monoclinic Hf6CN3 [Pm], +0.75% equibiaxial strain in (100); LAK; density of states within about 0.2 eV of the Fermi level 0.314 states/eV per atom
CsCl-type MnRh; DFT-PBEsol; density of states within about 0.2 eV of the Fermi level 0.771 states/eV per atom; spin polarisation near the Fermi level 75.87 %; largest spin moment on one atom 3.311 μB; vs experiment: MnRh (tetragonal CuAu (L1_0) type, P4/mmm): ordered moment = 2.3 μB (for Mn, 77 K, neutron diffraction)